Calculated properties

Crystal	Symmetry	Functional	B_0 [GPa]
AlO₆SiSr₂	Fm3̄m	r2SCAN meta-GGA	196
Sc4AlN4	I4/mmm	r2SCAN meta-GGA	190
ruthenium diselenide	Pa3̄	r2SCAN meta-GGA	149
Re₄Ta₃Ti	Im3̄m	r2SCAN meta-GGA	284
Al₂Be₄O₇	R3m	r2SCAN meta-GGA	221
Pb₄S₄SeSr	I4/m	r2SCAN+rVV10	58
BaCa3Se4	R-3m	r2SCAN+rVV10	50
BBe₂FO₃	R32	r2SCAN meta-GGA	132
Hf2Ta2C3Se2	P-3m1	r2SCAN+rVV10	98
ThCoGe3	I4mm	r2SCAN meta-GGA	116
IrOsRe₈	Amm2	r2SCAN meta-GGA	396
SrSbO3	P21/c	r2SCAN meta-GGA	139
copper(II) tantalate	Immm	r2SCAN+U	204
Ca₂F₂Te₄Y₃	P3̄m1	r2SCAN+rVV10	61
B₂IrLa₂Ni	P2₁	DFT (PBEsol)	109
AlIr₃Si₃	P4₁2₁2	r2SCAN meta-GGA	164
Mg₄NbRh₅	P4/m	r2SCAN meta-GGA	140
C₃Mo₄N₃Ta₂	P6̄2m	r2SCAN meta-GGA	361
AgPSe₄Zn	I4̄	r2SCAN+rVV10	36
Na3SnBi2	Pmma	r2SCAN+rVV10	34
In5As3P2	C2	r2SCAN+rVV10	64
B₂Ca₂MgN₄	I4̄2d	DFT (PBEsol)	86
VO	R-3	r2SCAN meta-GGA	159
As₄Si₃	I4̄2m	r2SCAN+rVV10	64